{"compound": "pre-abstraction complex for Ta(CH3O)5 + Cl → Ta(CH3O)4(HCHO) + HCl (gas phase)", "system": "doublet spin state", "method": "ωB97X-D3(BJ)", "scissile C–H bond distance [Å]": 1.10, "MBO of the C–H bond that breaks in the reaction": 0.96, "r_Cl–H (bond formed during the reaction) [Å]": 2.75, "MBO of the Cl–H bond that forms in the reaction": 0.00}
{"compound": "amorphous 3:1:1 indium-gallium-zinc oxide", "system": "98 O atoms, quenched sample no. 8, free of defects", "method": "r2SCAN", "remark": "not checked against measurements; a learned potential made the glass", "initial-state ΔBE(O 1s), avg. of the 6 atoms bonded to 2 In + 1 Ga vs. avg. of all O [eV]": 0.08, "initial-state ΔBE(O 1s), avg. of the 5 atoms bonded to 2 In + 2 Ga vs. avg. of all O [eV]": 0.50, "mean initial-state O 1s BE of the 9 atoms with a first shell of 2 In, 1 Ga and 1 Zn minus that of all O atoms [eV]": 0.05, "initial-state ΔBE(O 1s), avg. of the 5 atoms bonded to 2 In + 1 Zn vs. avg. of all O [eV]": -0.19, "initial-state ΔBE(O 1s), avg. of the 8 atoms bonded to 2 In + 2 Zn vs. avg. of all O [eV]": -0.12, "initial-state O 1s core-electron binding energy (CEBE) relative to the mean of all O atoms, averaged across the 15 with bonds to 3 In [eV]": -0.30}
{"compound": "Ge(111):H (1 H per top Ge)", "system": "etch step (*Ge)GeF3 + H2O(g) → *GeH + GeF3(OH)(g) (H2O breaking the last Ge-Ge back bond; once the site has reacted with 2 HF), cell area 1.25 nm²", "method": "HSE06-D3(BJ)//r2SCAN+rVV10", "remark": "r2SCAN+rVV10 missed its lab check on barriers; its electronic state is in doubt; may include the relief of strain in an etched pit", "transition-state energy relative to the adsorbed products [eV]": 2.04}
{"compound": "V", "space_group": "Im-3m, #229", "system": "F–vacancy complex, equilibrated vacancies, P_HF = P_H2 = 1 bar, provided no compound phase forms", "method": "RPBE on rescaled r2SCAN geometries", "remark": "not checked against measurements; run without spin, though r2SCAN would give the crystal moments", "log₁₀ solubility of F (F/host atomic ratio) at 100 °C": -31.4, "log₁₀ solubility of F (F/host atomic ratio) at 400 °C": -19.1, "log₁₀ solubility of F (F/host atomic ratio) at 800 °C": -13.3}
{"compound": "InN(0001) with H background coverage around the reaction site", "system": "reaction OH* + H* → H2O(g) (recombinative desorption) at two neighbouring top atoms (In-OH and In-H), θ(H) = 3/4, in-plane cell area 1.30 nm²", "method": "transition-state theory on RPBE//r2SCAN+rVV10", "remark": "r2SCAN+rVV10 missed its lab check on barriers; the surface rearranged as it relaxed", "log10 k (k in s⁻¹) at 400 °C": 6.5, "log10 k (k in s⁻¹) at 550 °C": 7.8, "log10 k (k in s⁻¹) at 700 °C": 8.7}
{"compound": "fluorinated monoclinic HfO2(001), with 7.6 bridging F per nm²", "system": "N atom (bonded to N, and to Hf of the surface) of intact adsorbed N2, coverage 0.95 per nm²", "method": "r2SCAN on r2SCAN+rVV10 geometries", "remark": "one of several forms of this termination; the surface is metastable, as it has a lower form", "Bader charge on N in the ground state [e]": -0.17}
{"compound": "Ru(Me-amd)2(CO)2 adsorbed on Ru(10-15) precovered with 5.9 NH per nm²", "system": "1.69 nm² cell, Me-amd: N,N'-dimethylacetamidinate", "method": "rev-vdW-DF2", "remark": "the layer rearranges into a higher form than its reference, and a lower one may exist; the search may have missed a lower arrangement of the layer", "shortest adsorbate-surface Ru-Ru bond length [Å]": 3.01, "minimum adsorbate–surface N–Ru distance [Å]": 2.07, "minimum adsorbate–surface C–Ru distance [Å]": 2.03, "minimum adsorbate–surface O–Ru distance [Å]": 2.21, "longest Ru-N bond length in the adsorbate [Å]": 2.30, "longest C-N bond length in the adsorbate [Å]": 1.47}
{"compound": "reaction Rh(hfac)(CO)2(g) + NH3(g) → Rh(s) + 2 CF3CHO(g) + HCN(g) + 2 CO(g) + 1/2 H2(g)", "system": "hfac: hexafluoroacetylacetonate", "method": "optB88-vdW//rev-vdW-DF2", "remark": "this method missed its lab check, putting depositions too far uphill", "electronic energy change of the reaction, ΔE [eV]": 4.13, "Gibbs free energy of reaction at 200 °C and 1 bar partial pressure of each gas [eV]": 0.97, "Gibbs free energy of reaction at 300 °C and 1 bar partial pressure of each gas [eV]": 0.40, "Gibbs free energy of reaction at 400 °C and 1 bar partial pressure of each gas [eV]": -0.17}
{"compound": "N diffusion along the bcc W Σ3[1-10](111) STGB", "method": "r2SCAN", "remark": "this method missed its lab check", "activation energy Q for diffusion parallel to [1-10], incl. any defect formation [eV]": 2.37, "activation energy Q for diffusion parallel to [11-2], incl. any defect formation [eV]": 2.37, "activation energy difference relative to bulk diffusion, along the easiest direction [eV]": 1.55, "activation energy in the easiest direction minus the bulk value, plus the segregation energy [eV]": -1.73}
{"compound": "P-doped Cu(111)/bilayer graphene coincidence interface", "system": "solute coverage of one atom per 0.66 nm², surface unit cells matched 12:13, relative rotation 16.1°, -1.5% and -1.5% strain on graphene", "method": "rev-vdW-DF2", "remark": "the same calculation in r2SCAN missed its lab check; an idealized interface, with no sites tried inside the graphene", "change in ideal cleavage energy per impurity atom with the impurity staying on graphene (Rice–Wang, negative if weakening) [eV]": 4.24}
{"compound": "clean silicon (001) 2×1 surface under an equibiaxial in-plane strain of +3.0%", "system": "reaction S (adatom) + Si (top layer) → S (top layer) + Si (adatom) (an adatom's exchange into the top layer), 2.51 nm² supercell", "method": "HSE06-D3(BJ)//r2SCAN+rVV10", "remark": "not checked against measurements; a bare dimer is flat rather than buckled in some state; on this stretched face a flat dimer may be lower", "reaction energy (negative = exothermic) [eV]": 1.45, "reaction energy into the product at the optimal site identified [eV]": 0.96}
{"compound": "OH-functionalized amorphous SiO2 at 4.1 OH/nm²", "system": "etch step (*O)3Si(OH) + H2O(g) → (*O)2Si(OH)2 + *OH (H2O breaking the Si-O back bond, with a neighbouring group of the surface as the proton's relay), reacting Si initially has O nearest neighbors at 1.60, 1.63, 1.64 and 1.64 Å and loses its bond to the one at 1.60 Å, 1.45 nm² cell", "method": "HSE06-D3(BJ)//r2SCAN+rVV10", "remark": "one patch of a glass that a learned potential made; one site of one small amorphous model; the surface is metastable, as it has a lower form", "calculated energy gap E_g of the thin slab with its surface states prior to the reaction [eV]": 7.32, "slab valence band maximum (VBM) including surface states, relative to vacuum, before reaction [eV]": -9.09, "vacuum-referenced lowest unoccupied eigenvalue of the slab prior to the step [eV]": -1.78}
{"compound": "initial intermediate in the rupture of the Si-N bond of Si(NHSiH3)2(NH2)-NHSiH3, a molecular model of silicon nitride, by the H2F3⁻ anion in water", "system": "3 further explicit waters, etchant at 1 mol/L, associative path; at this point: adduct", "method": "B3LYP-D4/C-PCM", "Si-N bond distance (bond to the leaving group) [Å]": 1.758, "length of the new Si-F bond [Å]": 1.749, "entering group–reaction centre–leaving group bond angle [degrees]": 90}
{"compound": "Ga2O3 with an amorphous structure", "system": "Ga atom (with a share of the trapped electrons; neighbours O at 1.85, 1.88 and 1.92 Å; nearest metal Ga at 2.42 Å; 2.95 Å from the defect) at interstitial H (charge -1; as a hydroxyl; nearest metals Ga at 2.4 Å, Ga at 2.5 Å, Ga at 2.8 Å, Ga at 3.0 Å and Ga at 3.0 Å)", "method": "HSE06 on r2SCAN geometries", "remark": "such values missed their lab check; a learned potential made the glass; metals trap two of the electrons; includes a lasting rearrangement of the glass; the sign means little, as η is near 1", "⁷¹Ga quadrupolar coupling constant C_Q [MHz]": -21.7, "electric field gradient asymmetry parameter": 0.93}
{"compound": "amorphous In-Ga mixed oxide with a molar In-to-Ga ratio of 3:1", "system": "O atom (of a hydroxyl; neighbours Ga at 1.99 Å (which has 6 O), In at 2.13 Å (4 O); H at 0.987 Å; 0.99 Å from the defect) at interstitial H (charge -1; as a hydroxyl; nearest metals Ga at 2.7 Å, Ga at 2.7 Å, In at 2.8 Å, In at 2.8 Å and Ga at 3.2 Å)", "method": "r2SCAN ΔSCF", "remark": "a learned potential made the glass; metals trap two of the electrons, and in HSE06 such forms are almost never as stable as charge +1; includes a lasting rearrangement of the glass; without the cell's charged background, about 0.2 eV higher per unit of positive charge", "O 1s binding energy relative to the average for oxygen in the defect-free film [eV]": 0.31}
{"compound": "HfZrO4", "space_group": "Pc, #7", "system": "S_O, at an O site coordinated by 2 Hf and 2 Zr (mean distance 2.19 Å), magnetic moment 1 μB in charge state +5 and 0 μB in charge state +4, metastable configuration in charge state +4", "method": "HISS", "remark": "it has rearranged away from the named sites; one charge is never the lowest (negative U); an unsure charge correction; a lower structure may be missing; this method missed its lab check", "E(+4/+5) - E_VBM [eV]": 1.48, "E_CBM - E(+4/+5) [eV]": 5.01}
{"compound": "PtAl2", "space_group": "Fm-3m, #225", "system": "fluorite structure, uniaxial compression along [111], other stress components relaxed", "method": "r2SCAN", "remark": "past the first instability in r2SCAN", "lateral strain normal to both the load axis and [1-10] at 8% axial compression [%]": 2.8, "lateral strain normal to both the load axis and [1-10] at 10% axial compression [%]": 3.5, "lateral strain normal to both the load axis and [1-10] at 12% axial compression [%]": 4.2, "lateral strain normal to both the load axis and [1-10] at 14% axial compression [%]": 4.9, "lateral strain normal to both the load axis and [1-10] at 16% axial compression [%]": 5.6, "lateral strain normal to both the load axis and [1-10] at 18% axial compression [%]": 6.3}
{"compound": "SiH2Cl2(ads) → SiH2Cl(ads) + Cl(ads) on CoSi2(111) (Si termination, Co precoverage 5.4 nm⁻²)", "system": "supercell area of 1.12 nm²", "method": "rev-vdW-DF2", "remark": "this method missed its lab check on clean surfaces' barriers; the barrier may be far too high, as the path may not begin at the reactant's lowest pose; the program warned about an electronic state", "reverse barrier height, E_b,rev, from products at infinite separation on the surface [eV]": 2.19, "energy of the activated complex relative to the reactant in the gas phase [eV]": -0.57}
{"compound": "the gas-phase protolysis Hf(N(CH3)2)3Cp + CH3OH → Hf(N(CH3)2)3(CH3O) + CpH", "method": "PW6B95-D3(BJ)//ωB97X-D3(BJ)", "remark": "the same calculation in ωB97M-V missed its lab check on activation energies; part of the path wasn't followed, so the barrier may be higher", "activation enthalpy at 298 K relative to the separated reactants on the singlet surface [kJ/mol]": 58.3}
{"compound": "4H-SiC", "system": "(O_i–P_C) defect complex, 4H polytype, charge 0, spin 1/2, on the quasi-cubic site of C, about C1 symmetry, nucleus: Si with 4 C at 1.88 to 1.90 Å, 2.69 Å from the atom with the most spin", "method": "HSE06", "remark": "this charge is never the stable one; probably depends on the cell's size; sensitive to the k-mesh", "atomic spin population (Voronoi partitioning) [electrons]": 0.048, "site-projected net spin of s character (PAW sphere) [electrons]": 0.003, "PAW-sphere p spin population of the atom [electrons]": 0.004, "d-orbital spin population in the atom's PAW sphere [electrons]": 0.011}
{"compound": "In on P's site near the interface of Al2O3 on In-terminated InP(001)", "system": "7.8 Å into the InP from interface 2, the lower cation-terminated (001) face of InP against Al2O3, at a site bonded to 4 In", "method": "r2SCAN", "remark": "one site in one model; shallow levels aren't counted", "equilibrium trap charge state with the Fermi level at E_v of InP [e]": 2, "favored charge state under n-type-limit conditions, E_F = E_C of InP [e]": -1}
{"compound": "cubic InP", "space_group": "F-43m, #216", "system": "Re_In, ground-state structure at each charge state q", "method": "HSE06", "E(+1/+2) - E_VBM [eV]": 0.20, "pressure coefficient of the energy separation from the VBM up to the (+2/+1) level [meV/GPa]": -31, "shift per unit pressure of the (+2/+1) trap depth measured from the conduction band edge, E_C − E_T [meV/GPa]": 120}
{"compound": "interstitial N at the coincidence interface of tetragonal MoSi2(110) with TiN(001)", "system": "solute coverage 1 atom per 1.06 nm², 6:12 coincidence cell, 1.7° rotation, TiN strained 2.7% and -3.8%", "method": "r2SCAN", "remark": "this method missed its lab check; an idealized interface, with no sites tried inside the TiN", "Δ(2γ_int) per solute atom in the Rice-Wang model, solute on the MoSi2 fracture surface (negative = embrittling) [eV]": -0.66, "change in ideal work of separation per unit area on solute segregation, solute remaining on the MoSi2 surface [J m⁻²]": -0.10}
{"compound": "antipolar orthorhombic (Pbca) ZrO2 with S on 1.56% of the anion sites", "system": "fully relaxed Zr32O63S supercell", "method": "r2SCAN+rVV10", "average Bader charge of Zr [e]": 2.68, "average Bader charge of O [e]": -1.34, "average Bader charge of S [e]": -1.13}